Calculated properties

1. Sb2Se2Te (R3m), +1% biaxial strain in the (0001) plane: hybrid DFT (HSE06) (remark: doubtful: the step to a band edge, which was taken from another method's bands, may not hold here) computed band gap 0.2 eV
2. Hg2ZnS3 (C2): DFT-PBE lowest optical phonon at the zone centre (negative if imaginary) 33.82 cm⁻¹, mean electronic relative permittivity 6.308, long-wavelength refractive index (mean over directions) 2.512
3. wurtzite MgO (P63mc): WC computed smallest direct gap 3.381 eV [experiment: MgO (magnesia, Fm-3m): band gap = 7.8 eV]
4. La2Au3Sb (Pmm2), +1% biaxial (001) strain at constant perpendicular cell length: DFT-PBEsol density of states within about 0.2 eV of the Fermi level 0.540 states/eV per atom